First-principles data

| crystal | space group | system | theory | remark | total magnetization of the cell [Bohr magnetons] | highest spin moment of any atom [Bohr magnetons] |
|---|---|---|---|---|---|---|
| Ca₂MnWO₆ | P2₁/c, monoclinic | Mo substituting for W (MoW), 1-in-4 replacement | DFT (PBEsol) | not the ground state; doubtful: the moment doesn't fit the electron count, so bands are partly filled on this k-mesh | 19.77 | 3.991 |